Computed values

Calculations on ordered Mg0.5Hg0.5S0.25Te0.75 (space group Pm) with PET-OMat-S (machine-learned potential) yield a heat of formation of -0.54 eV/atom. Calculations on LaIrSiP (space group P4/nmm) with r²SCAN yield a lattice parameter a of 4.149 Å and a c-axis length of 9.307 Å. With HSE06, we obtain for a neutral titanium-site vacancy (V_Ti) in Rb2TiBrI5 (space group I4mm) (36-atom cell) a calculated largest E_g near the Fermi energy of 1.925 eV and a calculated HOMO-LUMO energy gap ΔE_HL of 1.925 eV. With r²SCAN, we obtain for a neutral oxygen-site vacancy (V_O) (2-fold site) in cesium metaphosphate (CsPO3) (space group Pnma) (40-atom cell) an average outward movement of the atoms coordinating the defect site of -0.293 Å and a greatest distance moved by any host atom of 0.549 Å. Calculations on a substitutional cadmium impurity at the calcium site (Cd_Ca) in Ca2MgPd4Sb3 (space group P-4m2) (1 in 8) with GGA-PBEsol yield an energy of substitution of 2.55 eV. Calculations on a substitutional zirconium impurity at the palladium site (Zr_Pd) in cubic palladium diselenide (1 in 8) with r²SCAN yield a near-Fermi-level density of states (DOS, window half-width ≈ 0.4 eV) of 0.604 states/eV per atom. Calculations on a (1 1 0)-oriented Rh2ZnGe surface (space group Fm-3m) (10.6 Å film) with GGA-PBEsol yield a surface energy of 1.38 J/m^2. Calculations on Rb2CuAgHfTe4 (space group C222) with PET-OMat-S (machine-learned potential) yield an average volume per atom of 34.6 Å3/atom. Calculations on the (10-10) surface of MnNi5 (space group P-62m) (3.7 Å film) with optB88-vdW (remark: doubtful: it includes the strain energy of another functional's geometry) yield a surface energy of 2.89 J/m^2. Calculations on a (1 1 0)-oriented V2Ru2Ga surface (space group Cmcm) (11.9 Å film) with GGA-PBEsol yield a vacuum work function of 3.88 eV. Calculations on a sheet of NiCO5 (space group P1) (1 layer) with HSE06 (remark: doubtful: it includes the strain energy of another functional's geometry) yield a heat of formation of -0.84 eV/atom. With HSE12s, we obtain for the (010) surface of MgCd4Se5 (space group Cm) (6.4 Å film) a valence band maximum below the vacuum level of 6.33 eV. Calculations on a (1 0 0)-oriented Rb2PdSSe surface (space group Imm2) (7.4 Å film) with GGA-PBEsol yield a surface energy of 0.68 J/m^2. Calculations on a (0 0 1)-oriented TaRhSi surface (space group Pnma) (10.9 Å film) with BEEF-vdW yield a near-Fermi-level density of states (DOS, window half-width ≈ 0.2 eV) of 0.647 states/eV per atom. Calculations on WPt3 (space group P63/mmc) with r²SCAN yield a 589 nm reflectivity of 59.34 %, a n(589 nm) of 4.195, an extinction coefficient k at 589 nm of 3.779, a n(193 nm) of 1.387 and an extinction coefficient k at 193 nm of 2.141. Calculations on CaMgGe (space group P4/nmm) with PET-OMat-S+D3(BJ) (machine-learned potential) yield an elastic tensor component C44 of 36.74 GPa, a Poisson's ratio ν_H in the Hill approximation of 0.199, a longitudinal sound speed in the polycrystalline material of 5.321 km s⁻¹, an isotropic aggregate V_S of 3.263 km s⁻¹ and a θ_D from the mean sound velocity of 377.7 K.